Computed values

With MS2, we obtain for A15 AlV3 (remark: doubtful: the cell's symmetry or starting geometry may have kept it from a lower structure) a DOS near EF (about ±0.2 eV) of 1.842 states/eV per atom.
Calculations on cubic BaNbO3 with r²SCAN+rVV10 yield a DOS near EF (about ±0.2 eV) of 0.252 states/eV per atom.